Relaxed structures from a DFT study of these cases:
- a 2-atom W cluster on 4H-SiC(0001), with one H on each top Si atom
- a single W adatom on 4H-SiC(0001), with one H on each top Si atom
- a 3-atom W cluster on 4H-SiC(0001), with one H on each top Si atom

They can include metastable forms and reference structures, such as a clean host or a free molecule. Learned potentials proposed many of the starting structures, and made any amorphous part.

A slab (C48H24Si48W), relaxed in r2SCAN+rVV10 with the first 36 atoms held:
121
Lattice="10.6518 0 0 -5.3259 9.2248 0 0 0 29.3" pbc="T T F"
H 0 0 2
H 5.326 0 2
H 2.663 1.537 2
H 7.989 1.537 2
H 0 3.075 2
H 5.326 3.075 2
H -2.663 4.612 2
H 2.663 4.612 2
H 0 6.15 2
H 5.326 6.15 2
H -2.663 7.687 2
H 2.663 7.687 2
C 0 0 3.098
C 5.326 0 3.098
C 2.663 1.537 3.098
C 7.989 1.537 3.098
C 0 3.075 3.098
C 5.326 3.075 3.098
C -2.663 4.612 3.098
C 2.663 4.612 3.098
C 0 6.15 3.098
C 5.326 6.15 3.098
C -2.663 7.687 3.098
C 2.663 7.687 3.098
Si 3.551 0 3.729
Si 8.876 0 3.729
Si 0.888 1.537 3.729
Si 6.214 1.537 3.729
Si -1.775 3.075 3.729
Si 3.551 3.075 3.729
Si 0.888 4.612 3.729
Si 6.214 4.612 3.729
Si -1.775 6.15 3.729
Si 3.551 6.15 3.729
Si -4.438 7.687 3.729
Si 0.888 7.687 3.729
C 3.552 0 5.619
C 0.888 1.537 5.616
C 6.213 1.538 5.616
C -1.775 3.075 5.615
C 3.547 3.075 5.614
C 0.888 4.613 5.616
C 6.213 4.612 5.616
C -1.774 6.151 5.615
C 3.552 6.15 5.619
C -4.438 7.686 5.617
C 0.888 7.689 5.617
C 3.551 9.224 5.615
Si 0.001 0 6.243
Si 5.328 0.002 6.25
Si 2.663 1.537 6.246
Si 7.99 1.536 6.242
Si 0 3.075 6.244
Si 5.32 3.075 6.24
Si -2.662 4.614 6.242
Si 2.663 4.613 6.246
Si 5.328 6.148 6.25
Si 0.001 6.15 6.244
Si -2.663 7.686 6.246
Si 2.663 7.688 6.247
C 0.001 0 8.124
C 5.33 0.003 8.139
C 2.662 1.536 8.13
C 7.99 1.538 8.123
C 0.001 3.075 8.127
C 5.316 3.075 8.118
C -2.662 4.611 8.124
C 2.662 4.614 8.13
C 5.33 6.146 8.139
C 0.001 6.15 8.125
C -2.663 7.684 8.13
C 2.663 7.69 8.131
Si 7.09 3.074 8.734
Si 7.109 0.006 8.776
Si -0.885 1.538 8.76
Si 4.435 1.541 8.77
Si 1.776 3.075 8.764
Si -0.886 4.612 8.76
Si 4.435 4.609 8.769
Si -3.543 6.144 8.776
Si 1.775 6.152 8.764
Si -0.887 7.686 8.759
Si 4.439 7.689 8.759
Si -3.551 9.223 8.763
C 7.072 3.074 10.578
C -0.885 7.684 10.643
C 4.441 7.692 10.642
C 7.119 0.016 10.684
C -0.87 1.54 10.653
C 4.429 1.536 10.672
C 1.78 3.075 10.652
C -0.87 4.609 10.655
C 4.429 4.616 10.672
C -3.533 6.134 10.684
C 1.776 6.157 10.658
C -3.55 9.219 10.657
Si 2.654 1.535 11.275
Si 8.011 1.596 11.274
Si 0.01 3.074 11.285
Si 5.317 3.076 11.294
Si 2.654 4.615 11.275
Si 8.01 4.553 11.271
Si 0.001 6.154 11.269
Si 5.324 6.16 11.273
Si -2.653 7.684 11.275
Si 2.673 7.691 11.275
Si -5.324 9.221 11.268
Si -0.001 9.216 11.272
H 6.333 1.666 12.531
H 6.36 4.502 12.542
H 2.64 1.54 12.766
H 0.041 3.073 12.773
H 2.64 4.609 12.767
H -0.009 6.161 12.761
H 5.268 6.236 12.761
H -2.635 7.702 12.766
H 2.692 7.674 12.767
H -0.053 9.14 12.76
H 5.318 9.214 12.759
W 7.08 3.075 13.03
H 7.262 3.102 14.774

A slab (C48H24Si48W), relaxed in PBEsol with the first 36 atoms held:
121
Lattice="10.6518 0 0 -5.3259 9.2248 0 0 0 29.3" pbc="T T F"
H 0 0 2
H 5.326 0 2
H 2.663 1.537 2
H 7.989 1.537 2
H 0 3.075 2
H 5.326 3.075 2
H -2.663 4.612 2
H 2.663 4.612 2
H 0 6.15 2
H 5.326 6.15 2
H -2.663 7.687 2
H 2.663 7.687 2
C 0 0 3.098
C 5.326 0 3.098
C 2.663 1.537 3.098
C 7.989 1.537 3.098
C 0 3.075 3.098
C 5.326 3.075 3.098
C -2.663 4.612 3.098
C 2.663 4.612 3.098
C 0 6.15 3.098
C 5.326 6.15 3.098
C -2.663 7.687 3.098
C 2.663 7.687 3.098
Si 3.551 0 3.729
Si 8.876 0 3.729
Si 0.888 1.537 3.729
Si 6.214 1.537 3.729
Si -1.775 3.075 3.729
Si 3.551 3.075 3.729
Si 0.888 4.612 3.729
Si 6.214 4.612 3.729
Si -1.775 6.15 3.729
Si 3.551 6.15 3.729
Si -4.438 7.687 3.729
Si 0.888 7.687 3.729
C 3.552 -0.001 5.621
C 0.888 1.537 5.617
C 6.213 1.538 5.617
C -1.775 3.075 5.616
C 3.547 3.075 5.615
C 0.888 4.613 5.617
C 6.214 4.612 5.617
C -1.774 6.151 5.616
C 3.552 6.15 5.621
C -4.438 7.685 5.619
C 0.888 7.689 5.619
C 3.551 9.223 5.616
Si 0.001 -0.001 6.245
Si 2.663 1.537 6.248
Si 7.99 1.535 6.243
Si 0 3.075 6.245
Si 5.32 3.075 6.241
Si -2.662 4.614 6.243
Si 2.663 4.613 6.248
Si 0.001 6.15 6.245
Si -2.663 7.686 6.249
Si 2.663 7.688 6.249
Si 5.329 0.002 6.253
Si 5.329 6.147 6.253
C 0.001 -0.001 8.129
C 5.331 0.004 8.143
C 2.662 1.536 8.134
C 7.991 1.538 8.127
C 0.001 3.075 8.13
C 5.316 3.075 8.121
C -2.661 4.612 8.126
C 2.662 4.613 8.134
C 5.331 6.146 8.143
C 0.001 6.15 8.129
C -2.663 7.684 8.135
C 2.663 7.69 8.135
Si 7.091 3.075 8.738
Si 7.11 0.006 8.781
Si -0.885 1.538 8.763
Si 4.435 1.541 8.774
Si 1.775 3.075 8.769
Si -0.885 4.612 8.763
Si 4.435 4.609 8.774
Si -3.542 6.143 8.781
Si 1.775 6.152 8.768
Si -0.886 7.687 8.764
Si 4.44 7.687 8.764
Si -3.551 9.223 8.768
C 7.071 3.075 10.585
C -0.882 7.686 10.649
C 4.444 7.688 10.65
C 7.122 0.016 10.691
C -0.869 1.539 10.658
C 4.428 1.535 10.676
C 1.778 3.075 10.659
C -0.87 4.61 10.658
C 4.428 4.615 10.676
C -3.529 6.133 10.691
C 1.775 6.157 10.663
C -3.55 9.218 10.663
Si 2.653 1.535 11.281
Si 8.013 1.596 11.277
Si 0.006 3.075 11.292
Si 5.313 3.075 11.298
Si 2.653 4.615 11.281
Si 8.012 4.553 11.276
Si 0.002 6.154 11.275
Si 5.328 6.154 11.28
Si -2.651 7.686 11.282
Si 2.675 7.688 11.282
Si -5.324 9.22 11.275
Si 0.002 9.22 11.28
H 6.319 1.655 12.515
H 6.333 4.501 12.518
H 2.638 1.539 12.785
H 0.027 3.075 12.794
H 2.638 4.611 12.785
H -0.009 6.162 12.78
H 5.278 6.221 12.783
H -2.63 7.707 12.786
H 2.696 7.667 12.786
H -0.048 9.152 12.783
H 5.317 9.213 12.78
W 7.074 3.074 13.025
H 7.245 3.071 14.774

A slab (C48H24Si48W), relaxed in rev-vdW-DF2 with the first 36 atoms held:
121
Lattice="10.6518 0 0 -5.3259 9.2248 0 0 0 29.3" pbc="T T F"
H 0 0 2
H 5.326 0 2
H 2.663 1.537 2
H 7.989 1.537 2
H 0 3.075 2
H 5.326 3.075 2
H -2.663 4.612 2
H 2.663 4.612 2
H 0 6.15 2
H 5.326 6.15 2
H -2.663 7.687 2
H 2.663 7.687 2
C 0 0 3.098
C 5.326 0 3.098
C 2.663 1.537 3.098
C 7.989 1.537 3.098
C 0 3.075 3.098
C 5.326 3.075 3.098
C -2.663 4.612 3.098
C 2.663 4.612 3.098
C 0 6.15 3.098
C 5.326 6.15 3.098
C -2.663 7.687 3.098
C 2.663 7.687 3.098
Si 3.551 0 3.729
Si 8.876 0 3.729
Si 0.888 1.537 3.729
Si 6.214 1.537 3.729
Si -1.775 3.075 3.729
Si 3.551 3.075 3.729
Si 0.888 4.612 3.729
Si 6.214 4.612 3.729
Si -1.775 6.15 3.729
Si 3.551 6.15 3.729
Si -4.438 7.687 3.729
Si 0.888 7.687 3.729
C 3.552 -0.001 5.627
C 0.888 1.537 5.623
C 6.213 1.538 5.624
C -1.775 3.075 5.623
C 3.547 3.075 5.622
C 0.888 4.613 5.623
C 6.213 4.612 5.624
C -1.774 6.151 5.623
C 3.552 6.15 5.627
C -4.438 7.686 5.625
C 0.888 7.688 5.625
C 3.551 9.224 5.623
Si 0.001 -0.001 6.258
Si 5.328 0.002 6.264
Si 2.663 1.537 6.261
Si 7.99 1.536 6.256
Si 0.001 3.075 6.257
Si 5.32 3.075 6.254
Si -2.662 4.614 6.256
Si 2.663 4.613 6.261
Si 5.328 6.148 6.264
Si 0.001 6.15 6.258
Si -2.663 7.686 6.261
Si 2.663 7.688 6.261
C 0.002 -0.001 8.146
C 7.991 1.538 8.145
C 0.002 3.075 8.147
C 5.316 3.075 8.139
C -2.661 4.611 8.145
C 0.002 6.15 8.146
C 5.33 0.003 8.16
C 2.663 1.536 8.152
C 2.663 4.613 8.152
C 5.33 6.147 8.16
C -2.663 7.684 8.153
C 2.663 7.69 8.153
Si 7.109 0.006 8.803
Si -0.885 1.538 8.785
Si 4.436 1.54 8.796
Si 1.776 3.075 8.791
Si 7.09 3.075 8.761
Si -0.885 4.611 8.785
Si 4.436 4.61 8.796
Si -3.543 6.143 8.803
Si 1.776 6.152 8.792
Si -0.886 7.686 8.786
Si 4.44 7.688 8.786
Si -3.55 9.223 8.792
C 7.072 3.075 10.614
C 7.12 0.017 10.72
C -0.868 1.541 10.685
C 4.43 1.534 10.705
C 1.781 3.075 10.687
C -0.869 4.608 10.686
C 4.43 4.616 10.705
C -3.532 6.133 10.72
C 1.776 6.157 10.694
C -0.884 7.683 10.677
C 4.442 7.691 10.677
C -3.55 9.218 10.694
Si 2.655 1.535 11.318
Si 8.014 1.596 11.313
Si 0.01 3.075 11.325
Si 5.314 3.075 11.336
Si 2.656 4.615 11.318
Si 8.013 4.553 11.312
Si 0.001 6.153 11.31
Si 5.326 6.158 11.315
Si -2.652 7.683 11.318
Si 2.674 7.691 11.318
Si -5.325 9.221 11.31
Si 0 9.216 11.316
H 6.331 1.647 12.593
H 6.349 4.512 12.597
H 2.643 1.54 12.819
H 0.035 3.075 12.823
H 2.643 4.609 12.819
H -0.013 6.157 12.812
H 5.269 6.24 12.813
H -2.633 7.698 12.819
H 2.693 7.676 12.819
H -0.057 9.134 12.813
H 5.313 9.217 12.812
W 7.076 3.074 13.086
H 7.261 3.07 14.838

A slab (C48H24Si48W2), relaxed in r2SCAN+rVV10 with the first 36 atoms held:
122
Lattice="10.6518 0 0 -5.3259 9.2248 0 0 0 29.3" pbc="T T F"
H 0 0 2
H 5.326 0 2
H 2.663 1.537 2
H 7.989 1.537 2
H 0 3.075 2
H 5.326 3.075 2
H -2.663 4.612 2
H 2.663 4.612 2
H 0 6.15 2
H 5.326 6.15 2
H -2.663 7.687 2
H 2.663 7.687 2
C 0 0 3.098
C 5.326 0 3.098
C 2.663 1.537 3.098
C 7.989 1.537 3.098
C 0 3.075 3.098
C 5.326 3.075 3.098
C -2.663 4.612 3.098
C 2.663 4.612 3.098
C 0 6.15 3.098
C 5.326 6.15 3.098
C -2.663 7.687 3.098
C 2.663 7.687 3.098
Si 3.551 0 3.729
Si 8.876 0 3.729
Si 0.888 1.537 3.729
Si 6.214 1.537 3.729
Si -1.775 3.075 3.729
Si 3.551 3.075 3.729
Si 0.888 4.612 3.729
Si 6.214 4.612 3.729
Si -1.775 6.15 3.729
Si 3.551 6.15 3.729
Si -4.438 7.687 3.729
Si 0.888 7.687 3.729
C 3.553 0.004 5.614
C 8.875 -0.001 5.62
C 0.886 1.537 5.618
C 6.215 1.537 5.616
C -1.775 3.074 5.618
C 3.55 3.075 5.616
C 0.888 4.611 5.62
C 6.214 4.612 5.614
C 3.55 6.149 5.618
C -1.774 6.151 5.615
C -4.437 7.689 5.615
C 0.889 7.686 5.618
Si -0.001 0 6.247
Si 5.328 0 6.244
Si 2.662 1.539 6.244
Si 7.988 1.538 6.249
Si -0.002 3.074 6.249
Si 5.326 3.074 6.242
Si -2.662 4.614 6.241
Si 2.664 4.612 6.249
Si 0.001 6.149 6.247
Si 5.327 6.151 6.241
Si -2.66 7.692 6.239
Si 2.663 7.685 6.249
C 10.65 -0.001 8.133
C 2.661 1.538 8.128
C 7.985 1.539 8.139
C -0.004 3.073 8.139
C 5.325 3.073 8.121
C -2.664 4.616 8.119
C 2.667 4.61 8.139
C 0.001 6.147 8.133
C 5.33 6.15 8.119
C -2.657 7.697 8.115
C 2.664 7.683 8.139
C 0.002 9.223 8.128
Si -3.543 6.163 8.742
Si 1.774 0 8.763
Si 4.436 1.533 8.762
Si 9.761 1.535 8.77
Si 1.773 3.07 8.766
Si 7.094 3.087 8.763
Si -0.896 4.614 8.77
Si 4.453 4.612 8.763
Si 1.775 6.146 8.77
Si -0.887 7.686 8.763
Si 4.444 7.681 8.77
Si 1.773 9.22 8.766
C 4.408 1.485 10.649
C 7.087 3.071 10.626
C 4.443 4.598 10.626
C -3.534 6.178 10.614
C 9.752 1.531 10.678
C 1.76 3.059 10.67
C -0.894 4.614 10.667
C 1.777 6.136 10.678
C -0.884 7.676 10.653
C 4.443 7.682 10.667
C -3.561 9.222 10.653
C 1.77 9.204 10.67
Si 7.958 1.533 11.208
Si 2.675 4.583 11.208
Si 2.65 1.52 11.292
Si 5.27 2.977 11.309
Si -0.022 3.078 11.292
Si -2.683 4.647 11.283
Si -0.006 6.145 11.286
Si 5.367 6.149 11.283
Si -2.661 7.691 11.264
Si 2.678 7.67 11.292
Si -0.008 9.205 11.292
Si 5.325 9.216 11.286
H 2.635 1.503 12.78
H 7.898 1.609 12.774
H -0.019 3.08 12.783
H 2.771 4.569 12.774
H -0.005 6.154 12.776
H -2.668 7.679 12.755
H 2.677 7.673 12.783
H -5.319 9.222 12.776
H -0.015 9.184 12.78
W 6.921 3.36 13.062
W 4.775 4.6 13.063
H 6.415 4.96 13.753
H 7.186 3.023 14.741
H 4.352 4.669 14.741

A slab (C48H24Si48W2), relaxed in PBEsol with the first 36 atoms held:
122
Lattice="10.6518 0 0 -5.3259 9.2248 0 0 0 29.3" pbc="T T F"
H 0 0 2
H 5.326 0 2
H 2.663 1.537 2
H 7.989 1.537 2
H 0 3.075 2
H 5.326 3.075 2
H -2.663 4.612 2
H 2.663 4.612 2
H 0 6.15 2
H 5.326 6.15 2
H -2.663 7.687 2
H 2.663 7.687 2
C 0 0 3.098
C 5.326 0 3.098
C 2.663 1.537 3.098
C 7.989 1.537 3.098
C 0 3.075 3.098
C 5.326 3.075 3.098
C -2.663 4.612 3.098
C 2.663 4.612 3.098
C 0 6.15 3.098
C 5.326 6.15 3.098
C -2.663 7.687 3.098
C 2.663 7.687 3.098
Si 3.551 0 3.729
Si 8.876 0 3.729
Si 0.888 1.537 3.729
Si 6.214 1.537 3.729
Si -1.775 3.075 3.729
Si 3.551 3.075 3.729
Si 0.888 4.612 3.729
Si 6.214 4.612 3.729
Si -1.775 6.15 3.729
Si 3.551 6.15 3.729
Si -4.438 7.687 3.729
Si 0.888 7.687 3.729
C 3.553 0.004 5.614
C 0.886 1.537 5.618
C 6.215 1.536 5.617
C -1.775 3.074 5.619
C 3.55 3.075 5.617
C 0.888 4.61 5.622
C 6.214 4.612 5.614
C 3.55 6.149 5.619
C -1.773 6.151 5.615
C -4.438 7.689 5.616
C 0.889 7.685 5.618
C 3.549 9.224 5.622
Si 10.65 0 6.25
Si 2.661 1.539 6.245
Si 5.326 3.074 6.244
Si -2.663 4.614 6.242
Si 0.001 6.148 6.25
Si 5.327 6.15 6.242
Si -2.66 7.693 6.239
Si 0.002 9.223 6.245
Si 7.988 1.538 6.252
Si -0.002 3.073 6.252
Si 2.664 4.611 6.252
Si 2.663 7.684 6.252
C 10.648 -0.001 8.137
C 2.659 1.538 8.128
C 7.984 1.539 8.144
C -0.004 3.072 8.143
C 5.325 3.072 8.124
C -2.664 4.615 8.122
C 2.667 4.609 8.144
C 0.002 6.146 8.137
C 5.33 6.15 8.122
C -2.656 7.698 8.116
C 2.664 7.682 8.143
C 0.003 9.221 8.128
Si -3.542 6.164 8.741
Si 1.774 0 8.765
Si 4.435 1.531 8.759
Si 9.759 1.535 8.777
Si 1.773 3.069 8.771
Si 7.094 3.087 8.767
Si -0.896 4.613 8.774
Si 4.453 4.612 8.767
Si 1.776 6.144 8.778
Si -0.887 7.685 8.765
Si 4.444 7.68 8.774
Si 1.772 9.219 8.771
C 4.403 1.476 10.643
C 7.083 3.077 10.633
C 4.449 4.597 10.633
C -3.532 6.181 10.615
C 9.748 1.531 10.689
C 1.758 3.058 10.675
C -0.895 4.614 10.672
C 1.778 6.132 10.689
C -0.882 7.676 10.656
C 4.444 7.681 10.672
C -3.563 9.223 10.656
C 1.769 9.201 10.675
Si 7.95 1.534 11.218
Si 2.68 4.577 11.218
Si 2.649 1.521 11.297
Si 5.263 2.965 11.297
Si -0.025 3.079 11.3
Si -2.684 4.652 11.281
Si -0.007 6.145 11.293
Si 5.371 6.151 11.281
Si -2.658 7.695 11.268
Si 2.679 7.668 11.3
Si -0.007 9.204 11.298
Si 5.325 9.216 11.293
H 2.64 1.502 12.798
H 7.86 1.605 12.806
H -0.021 3.084 12.804
H 2.787 4.533 12.806
H -0.011 6.158 12.795
H -2.666 7.682 12.771
H 2.682 7.674 12.804
H -5.314 9.219 12.795
H -0.019 9.187 12.798
W 6.917 3.347 13.038
W 4.767 4.588 13.038
H 6.408 4.946 13.751
H 7.181 3.001 14.72
H 4.335 4.646 14.72

A slab (C48H24Si48W2), relaxed in rev-vdW-DF2 with the first 36 atoms held:
122
Lattice="10.6518 0 0 -5.3259 9.2248 0 0 0 29.3" pbc="T T F"
H 0 0 2
H 5.326 0 2
H 2.663 1.537 2
H 7.989 1.537 2
H 0 3.075 2
H 5.326 3.075 2
H -2.663 4.612 2
H 2.663 4.612 2
H 0 6.15 2
H 5.326 6.15 2
H -2.663 7.687 2
H 2.663 7.687 2
C 0 0 3.098
C 5.326 0 3.098
C 2.663 1.537 3.098
C 7.989 1.537 3.098
C 0 3.075 3.098
C 5.326 3.075 3.098
C -2.663 4.612 3.098
C 2.663 4.612 3.098
C 0 6.15 3.098
C 5.326 6.15 3.098
C -2.663 7.687 3.098
C 2.663 7.687 3.098
Si 3.551 0 3.729
Si 8.876 0 3.729
Si 0.888 1.537 3.729
Si 6.214 1.537 3.729
Si -1.775 3.075 3.729
Si 3.551 3.075 3.729
Si 0.888 4.612 3.729
Si 6.214 4.612 3.729
Si -1.775 6.15 3.729
Si 3.551 6.15 3.729
Si -4.438 7.687 3.729
Si 0.888 7.687 3.729
C 3.553 0.004 5.621
C 8.875 -0.001 5.628
C 0.886 1.537 5.625
C 6.215 1.536 5.624
C -1.775 3.074 5.625
C 3.55 3.075 5.624
C 0.888 4.611 5.628
C 6.214 4.612 5.622
C 3.55 6.149 5.625
C -1.774 6.151 5.622
C -4.437 7.689 5.622
C 0.889 7.686 5.625
Si -0.001 0 6.261
Si 5.328 -0.001 6.258
Si 2.662 1.538 6.258
Si 7.988 1.538 6.264
Si -0.001 3.074 6.263
Si 5.326 3.074 6.256
Si -2.663 4.614 6.255
Si 2.664 4.611 6.264
Si 0.001 6.149 6.261
Si 5.327 6.15 6.255
Si -2.66 7.692 6.253
Si 2.663 7.685 6.263
C 2.661 1.537 8.148
C 5.325 3.072 8.143
C -2.664 4.615 8.14
C 5.329 6.15 8.14
C -2.657 7.697 8.135
C 0.002 9.222 8.148
C 10.649 -0.001 8.154
C 7.985 1.539 8.161
C -0.004 3.073 8.159
C 2.667 4.61 8.161
C 0.001 6.147 8.154
C 2.664 7.683 8.159
Si 1.774 -0.001 8.789
Si 4.436 1.532 8.787
Si 9.761 1.535 8.796
Si 1.773 3.069 8.792
Si 7.094 3.087 8.789
Si -0.895 4.613 8.796
Si 4.453 4.612 8.789
Si 1.775 6.146 8.796
Si -3.543 6.162 8.767
Si -0.887 7.685 8.789
Si 4.443 7.681 8.796
Si 1.772 9.219 8.792
C -3.534 6.178 10.646
C 4.407 1.483 10.681
C 9.752 1.531 10.712
C 1.76 3.058 10.703
C 7.085 3.073 10.661
C -0.893 4.613 10.7
C 4.446 4.597 10.661
C 1.777 6.136 10.711
C -0.884 7.676 10.687
C 4.442 7.683 10.7
C -3.562 9.222 10.687
C 1.769 9.203 10.703
Si 7.957 1.532 11.247
Si 2.675 4.582 11.247
Si 2.65 1.521 11.333
Si -0.022 3.078 11.333
Si -2.682 4.648 11.321
Si -0.006 6.144 11.327
Si 5.367 6.151 11.322
Si -2.661 7.691 11.305
Si 2.678 7.67 11.333
Si -0.007 9.204 11.333
Si 5.325 9.216 11.327
Si 5.268 2.974 11.35
H 2.636 1.503 12.831
H 7.895 1.599 12.824
H -0.018 3.082 12.834
H 2.763 4.562 12.824
H -0.005 6.153 12.827
H -2.668 7.677 12.805
H 2.679 7.674 12.834
H -5.32 9.222 12.827
H -0.016 9.184 12.831
W 6.926 3.361 13.113
W 4.774 4.603 13.113
H 6.423 4.974 13.805
H 7.194 3.038 14.804
H 4.363 4.67 14.805
